{"formula": "cubic nickel monoaluminide", "sg": "Pm-3m, No. 221", "case": "gallium dopant on an aluminum site", "xc": "PBEsol on r²SCAN geometries", "remark": "not checked against measurements", "solution energy of Ga relative to bulk Ga and bulk Al [eV]": 0.50}
{"formula": "an extra Na atom in hydrogenated amorphous silicon carbonitride (SiCN:H) with 39% H", "case": "charge +1, Fermi level at mid-gap, mean over cells' lowest sites", "xc": "r²SCAN+rVV10 on r²SCAN geometries", "remark": "not checked against measurements; the glass is a bond-switching model; the glass settled further in some cells", "formation energy with μ_Na = E(bulk Na) [eV]": -0.48, "E_sol (ref. free Na atom) [eV]": -1.61}
{"formula": "Ta2C", "sg": "P-3m1", "case": "H trapped at a vacancy of Ta, H next to 3 Ta, including the vacancy's formation, H taken from H2 gas, removed Ta referred to the pure element", "xc": "r²SCAN", "remark": "not checked against measurements", "heat of solution without zero-point correction [eV]": 4.31, "ZPE-corrected solution energy [eV]": 4.37}
{"formula": "amorphous SiO_x (x = 1.75) in a supercell of composition Si40O70", "case": "one Ar atom, site of lowest insertion energy in one supercell, nearest atom of the unperturbed glass 3.44 Å from its center, tightest contact Ar–O 3.44 Å", "xc": "r²SCAN+rVV10", "remark": "not checked against measurements; the glass is a bond-switching model", "incorporation energy relative to the isolated gas species (negative if bound) [eV]": -0.28, "change in zero-point energy on dissolution [eV]": 0.01}
{"formula": "cubic gold dialuminide", "sg": "Fm-3m, No. 225", "case": "nitrogen trapped by the aluminum vacancy, N adjacent to 4 Al, after one lattice Au hops into the Al vacancy, counting the cost of creating the vacancy, N2 gas as N source, pure Al as sink for the removed atom", "xc": "RPBE on rescaled r²SCAN geometries", "remark": "not checked against measurements", "heat of solution without zero-point correction [eV]": 1.92, "ZPE-corrected solution energy (ZPE from r2SCAN) [eV]": 1.94}
{"formula": "amorphous phase of Al3O3N", "case": "one H2O molecule, site of lowest insertion energy in one supercell, nearest atom of the unperturbed glass 1.88 Å from its center, tightest contact H–O 1.77 Å", "xc": "rev-vdW-DF2 on r²SCAN+rVV10 geometries", "remark": "not checked against measurements; a learned potential made the glass; bonds of the glass change; for the intact gas, which may also react with the glass", "incorporation energy relative to the isolated gas species (negative if bound) [eV]": -0.04}
{"formula": "aluminum interstitial in amorphous Zn2SiO4", "case": "net charge +1, Fermi energy at midgap, cell average over ground-state sites", "xc": "r²SCAN", "remark": "not checked against measurements; a learned potential made the glass; charge or spin leaves the guest in some cells", "formation energy with μ_Al = E(bulk Al) [eV]": -3.87, "E_sol (ref. free Al atom) [eV]": -7.45}
{"formula": "amorphous phase of SiO2", "case": "one N2 molecule, site of lowest insertion energy in one supercell, nearest atom of the unperturbed glass 3.06 Å from its center, tightest contact N–O 2.97 Å", "xc": "r²SCAN on r²SCAN+rVV10 geometries", "remark": "not checked against measurements; a learned potential made the glass", "incorporation energy relative to the isolated gas species (negative if bound) [eV]": -0.02}
{"formula": "copper interstitial in amorphous hydrogenated silicon, 10 at.% hydrogen", "case": "net charge +1, Fermi energy at midgap, cell average over ground-state sites", "xc": "PBEsol on r²SCAN geometries", "remark": "not checked against measurements; a learned potential made the glass; the glass settled further in some cells", "formation energy with μ_Cu = E(bulk Cu) [eV]": 0.10, "E_sol (ref. free Cu atom) [eV]": -3.97}
{"formula": "excess Rh atom dissolved in fluorosilicate glass (SiOF) at 7% F", "case": "net charge +1, Fermi energy at midgap, cell average over ground-state sites", "xc": "PBEsol on r²SCAN geometries", "remark": "not checked against measurements; the glass is a bond-switching model", "formation energy with μ_Rh = E(bulk Rh) [eV]": 4.86, "E_sol (ref. free Rh atom) [eV]": -1.81}
{"formula": "cubic copper", "sg": "Fm-3m, No. 225", "case": "silicon at a substitutional site", "xc": "r²SCAN", "remark": "not checked against measurements", "heat of solution of Si from bulk silicon [eV]": -0.29}
{"formula": "extra Bi atom in organosilicate glass (SiCOH) with one methyl group to each Si", "case": "in the 0 charge state, mean over the most stable site of each cell", "xc": "r²SCAN+rVV10 on r²SCAN geometries", "remark": "not checked against measurements; the glass is a bond-switching model", "formation energy with μ_Bi = E(bulk Bi) [eV]": 2.24, "E_sol (ref. free Bi atom) [eV]": -0.31}
{"formula": "an extra Ru atom in amorphous Ni50Zr50", "case": "relaxed from the largest voids, mean over sites", "xc": "RPBE on r²SCAN geometries", "remark": "not checked against measurements; a learned potential made the glass", "formation energy with μ_Ru = E(bulk Ru) [eV]": -0.34}
{"formula": "cubic scandium trialuminide", "sg": "Pm-3m, No. 221", "case": "nitrogen at an interstitial site, most stable position, N coordination: 4 Al + 2 Sc, N source: N2(g)", "xc": "PBEsol on rescaled r²SCAN geometries", "remark": "not checked against measurements", "heat of solution without zero-point correction [eV]": -0.73, "ZPE-corrected solution energy (ZPE from r2SCAN) [eV]": -0.72}
{"formula": "extra Ga atom in organosilicate glass (SiCOH), CH2 bridge fraction 25%", "case": "in the 0 charge state, mean over the most stable site of each cell", "xc": "PBEsol on r²SCAN geometries", "remark": "not checked against measurements; the glass is a bond-switching model", "formation energy with μ_Ga = E(bulk Ga) [eV]": 2.65, "E_sol (ref. free Ga atom) [eV]": -0.41}
{"formula": "an extra Ba atom in organosilicate glass (SiCOH) with CH2 as a quarter of its bridges", "case": "charge +1, Fermi level at mid-gap, mean over cells' lowest sites", "xc": "r²SCAN+rVV10 on r²SCAN geometries", "remark": "not checked against measurements; the glass is a bond-switching model", "formation energy with μ_Ba = E(bulk Ba) [eV]": -0.89, "E_sol (ref. free Ba atom) [eV]": -3.08}